formula, space group, functional, logarithmic average phonon frequency ω_log in r2SCAN [meV], λep⟨(ħω)²⟩ with the r²SCAN functional [meV²]
Ca3YTe4, P4/mmm, r²SCAN, 10.5, 47